With PBE+rVV10L, we obtain for Ag4PdNiSn2 in Pm (+2% biaxial strain in the (001) plane) a density of electronic states g(E) within roughly 0.2 eV on either side of the Fermi level of 0.401 states/eV per atom.
Calculations on AgAlTe2 in R3m with DFT (r2SCAN) yield a density of electronic states g(E) within roughly 0.2 eV on either side of the Fermi level of 0.350 states/eV per atom and an average vF of 6.499 10⁵ m/s.
Calculations on CuLaScO4 in I4mm with DFT-PBE yield a density of electronic states g(E) within roughly 0.2 eV on either side of the Fermi level of 0.171 states/eV per atom.
With DFT-PBEsol, we obtain for TiVSiGe in Pmm2 (+3.6% biaxial strain in the (001) plane) a density of electronic states g(E) within roughly 0.2 eV on either side of the Fermi level of 0.685 states/eV per atom.